Computed values

## SiH3SiHSiH3 adsorbed on Ni/Si-terminated NiSi(111) precovered with 1.9 (EtCp) per nm², 1.54 nm² cell
r2SCAN+rVV10//rev-vdW-DF2 results
remark: the same calculation in rev-vdW-DF2 missed its lab check on clean surfaces
reaction energy of formation from gaseous SiH4 and gaseous H2: -1.20 eV

## Cl_O in a-InGaZnO4 (cooling rate 270 K/ps), O site, originally CN = 4 with r(O–Zn) = 1.87, 1.98 Å and r(O–In) = 2.08, 2.22 Å, E_C − E_F = 0, w.r.t. ½Cl2 and ½O2
r2SCAN meta-GGA results
remark: a learned potential made the glass; not checked against measurements; one site in one model; includes a lasting rearrangement of the glass
formation energy in charge state +1: 0.43 eV

## Zr(MeCp)2(CH3) adsorbed on Al-terminated D023-ZrAl3(110)
rev-vdW-DF2 results
remark: this method missed its lab check; some starts fell apart, so it may be short-lived
formation energy with Zr(s), CH4(g) and H2(g) as reference states: 9.90 eV

## CH adsorbed on Si-terminated tetragonal WSi2(112) precovered with 14.5 Si per nm², 1.24 nm² cell
rev-vdW-DF2 results
remark: this method missed its lab check on clean surfaces; the search may have missed a lower arrangement of the layer
reaction energy of formation from gaseous CH4 and gaseous H2: 0.45 eV

## CH2CHCC/Rh(100)
r2SCAN+rVV10//rev-vdW-DF2 results
remark: the same calculation in rev-vdW-DF2 missed its lab check
reaction energy of formation from gaseous CH4 and gaseous H2: 3.69 eV

## SiH3SiHSiH3 adsorbed on Si-terminated CoSi2(111) precovered with 3.6 CO per nm², 1.12 nm² cell
RPBE//rev-vdW-DF2 results
remark: the same calculation in rev-vdW-DF2 missed its lab check on clean surfaces; an adsorbed state may be short-lived
reaction energy of formation from gaseous SiH4 and gaseous H2: 0.40 eV

## I-precovered (5.9 atoms/nm²), Si-terminated C54-TiSi2(111) with adsorbed SiH3, simulation cell of 1.36 nm² in the surface plane
RPBE//rev-vdW-DF2 results
remark: the same calculation in rev-vdW-DF2 missed its lab check on clean surfaces; the surface itself rearranges; the layer has a lower arrangement that the search missed
reaction energy of formation from gaseous SiH4 and gaseous H2: 0.40 eV
ΔΔE_ads vs. clean surface (positive = weaker binding): 0.38 eV

## SiH2CH3 adsorbed on Si-terminated MnP-type RhSi(011) (axes b < a < c) precovered with 12.6 Si per nm², simulation cell of 1.58 nm² in the surface plane
rev-vdW-DF2 results
remark: this method missed its lab check on clean surfaces; the search may have missed a lower arrangement of the layer
energy of formation from CH4(g), SiH4(g) and H2(g): -0.51 eV
ΔΔE_ads vs. clean surface (positive = weaker binding): 0.52 eV